crystal  space group  case  theory  remark  result  experimental value
Ge2N2O  Imm2  -3% [010] uniaxial strain  GLLB-SC  -  m_e* 0.35 mₑ  -
fcc cobalt metal  -  -  PBE  -  volumetric mass density 8.983 g cm⁻³; nearest-neighbor distance averaged over all atoms 2.488 Å; a-axis lattice constant 3.519 Å; average of the 12 shortest interatomic distances from the Co site 2.488 Å  density 8.7 g/cm³ (β, fcc (A1), 291 K), a = 3.544 Å (fcc, high-temperature phase)
Sb2TeSe  P3m1  -  LDA  -  volume 28.6 A^3/atom  -
Ni3Zn3GaBi  Amm2  -  PBEsol  -  volumetric mass density 9.333 g cm⁻³; nearest-neighbor distance averaged over all atoms 2.500 Å; a-axis lattice constant 4.090 Å; unit-cell parameter b 5.498 Å; lattice constant c 10.30 Å; average of the 12 shortest interatomic distances from the Bi site 2.824 Å  -
Hg2Sb2Te5  P3m1  P3m1 order with 43% unlike pairs  PBEsol  -  density of states within about 0.4 eV of the Fermi energy 0.458 states/eV per atom; energy difference ΔE with respect to the P-3m1 arrangement having 29% dissimilar-atom pairs 25.85 meV per atom  -
GeSiO4  Cmmm  +3% strain along [010], no Poisson relaxation  PBEsol  -  computed VBM–CBM gap 2.67 eV  -
PtCo2NiSi8  C2/m  -  MACE-MPA-0 (machine-learned potential)  -  incompressibility 164 GPa  -
HfZrNb2O8  Pm  -  MACE-MPA-0 (machine-learned potential)  without LO-TO splitting  highest-frequency Γ mode without LO–TO splitting 573 cm⁻¹  -
Tl2MnO2F  C2/m  -  PBE+U  -  heat of formation -1.53 eV/atom  -
LaScCu2O4  C2/m  -  PBE  -  volumetric mass density 4.968 g cm⁻³; nearest-neighbor distance averaged over all atoms 1.938 Å; a-axis lattice constant 11.57 Å; unit-cell parameter b 3.542 Å; lattice constant c 6.198 Å; interaxial angle β in the conventional cell 99.41 deg  -
platinum monosilicide  P63mc  -  PBE  -  incompressibility 102 GPa  -
MgZnO2  R3m  (10-10)-plane biaxial strain: -2.25%  AM05  without LO-TO splitting  highest-frequency Γ mode without LO–TO splitting 561 cm⁻¹  -